[PBEsol on HSE06 geometries] monoclinic hafnium dioxide (P2₁/c, #14), complex of a Lu-on-Hf substitution and an Y-on-Hf substitution, charge -1, spin 1/2, about C1 symmetry, nucleus: Hf with 7 O at 2.04 to 2.26 Å, 3.91 Å from the atom with the most spin (remark: this charge is never the stable one; the isotropic part lacks core polarization): A_iso(¹⁷⁷Hf) = -3.73 MHz, dipolar ¹⁷⁷Hf hyperfine coupling constant T (A∥ = a_iso + 2T) = -0.07 MHz